{"formula": "interstitial H near the interface of amorphous Al2O3 on amorphous SiO2", "case": "3.6 Å into the amorphous SiO2 from interface 1, bonded to 1 O at charge +1, bonded to 1 Si at charge -1", "xc": "r2SCAN meta-GGA", "remark": "one site in one model; shallow levels aren't counted; its depth differs with its charge", "stable charge with the Fermi level at the VBM of amorphous Al2O3 [e]": 1, "stable charge with the Fermi level at the CBM of amorphous Al2O3 [e]": -1}